Calculated properties

According to DFT-r2SCAN, Ga3B2Sb5 (I-4m2) has a ρ of 5.751 g/cc, an avg. NN distance rNN of 2.487 Å, an a-axis length of 4.067 Å, a c lattice constant of 29.32 Å and an average of the 4 shortest interatomic distances from the Ga site of 2.597 Å.

At the DFT-HSE06 level, CdHg2ZnS4 (P1) shows a ρ of 6.048 g/cc, an avg. NN distance rNN of 2.454 Å, an a-axis length of 7.073 Å, a cell parameter along the b axis of 7.091 Å and a c lattice constant of 8.203 Å.

At the DFT-r2SCAN level, TlGaF6 (R-3) shows a ρ of 6.072 g/cc, an a-axis length of 5.088 Å, a c lattice constant of 14.20 Å and an average of the 6 shortest interatomic distances from the Tl site of 2.175 Å.

According to r2SCAN+D3(BJ), C6Cl4F8N2O6 (P-1) has a ρ of 2.145 g/cc, an avg. NN distance rNN of 1.378 Å, an a-axis length of 5.579 Å, a cell parameter along the b axis of 6.094 Å, a c lattice constant of 11.80 Å and an average distance from the Cl site to its first coordination shell of 1.784 Å.

According to DFT-r2SCAN, MnCo2Cu4Pt (Fmm2) has a ρ of 10.47 g/cc, an avg. NN distance rNN of 2.550 Å, an a-axis length of 5.122 Å, a cell parameter along the b axis of 8.515 Å, a c lattice constant of 9.049 Å and an average of the 12 shortest interatomic distances from the Cu site of 2.593 Å.

According to DFT-PBEsol, Fe10Si (C2/m) (spins alternating (010) planes) (remark: doubtful: the cells may differ in a second way, such as a distortion that only some of them made, so their differences needn't come from the stated change) has a ρ of 8.686 g/cc and an avg. NN distance rNN of 2.355 Å.

According to DFT-r2SCAN, Y2PbSi (Amm2) has a ρ of 6.751 g/cc, an avg. NN distance rNN of 2.933 Å, an a-axis length of 4.125 Å, a cell parameter along the b axis of 4.416 Å, a c lattice constant of 11.15 Å and an average of the 2 shortest interatomic distances from the Pb site of 2.880 Å.

At the DFT-PBEsol level, Li2TlGaSe4 (Fmm2) shows a ρ of 5.089 g/cc and an avg. NN distance rNN of 2.469 Å.

At the DFT-r2SCAN level, Ti7Sb (I4/mmm) shows a ρ of 5.362 g/cc, an avg. NN distance rNN of 2.856 Å, an a-axis length of 4.039 Å, a c lattice constant of 17.35 Å and an average of the 12 shortest interatomic distances from the Sb site of 2.971 Å.

According to DFT-r2SCAN, Pd6PbSb (Cm) has a ρ of 12.09 g/cc, an avg. NN distance rNN of 2.823 Å, an a-axis length of 11.47 Å, a cell parameter along the b axis of 8.093 Å, a c lattice constant of 9.061 Å and an interaxial angle β in the conventional cell of 108.5 degrees.

At the DFT-PBEsol level, La2TbAg (I4/mmm) shows a ρ of 7.849 g/cc, an avg. NN distance rNN of 3.240 Å, an a-axis length of 5.194 Å, a c lattice constant of 17.08 Å and an average of the 4 shortest interatomic distances from the Tb site of 3.112 Å.

According to DFT-r2SCAN, CdHg3MgSe5 (Imm2) has a ρ of 6.537 g/cc, an avg. NN distance rNN of 2.642 Å, an a-axis length of 4.351 Å, a cell parameter along the b axis of 4.351 Å, a c lattice constant of 30.42 Å and an average of the 4 shortest interatomic distances from the Mg site of 2.578 Å.

At the r2SCAN+D3(BJ) level, ordered Hf0.75Ti0.25O2 (Pm-3m) shows a ρ of 9.616 g/cc, an avg. NN distance rNN of 2.134 Å, an a-axis length of 4.971 Å and an average of the 3 shortest interatomic distances from the O site of 2.149 Å.

According to DFT-r2SCAN, Al2PbZrO6 (R3) (R3 order with 50% unlike pairs) has a ρ of 6.556 g/cc, an avg. NN distance rNN of 1.988 Å, an a-axis length of 5.268 Å and a c lattice constant of 28.35 Å.

According to DFT-r2SCAN, MgTiZn (P4/nmm) has a ρ of 4.353 g/cc, an avg. NN distance rNN of 2.748 Å, an a-axis length of 3.181 Å, a c lattice constant of 10.37 Å and an average of the 13 shortest interatomic distances from the Ti site of 2.919 Å.

At the DFT-r2SCAN level, Zn3SSe2 (P3m1) shows a ρ of 4.939 g/cc, an avg. NN distance rNN of 2.395 Å, an a-axis length of 3.940 Å, a c lattice constant of 19.31 Å and an average of the 4 shortest interatomic distances from the Zn site of 2.414 Å.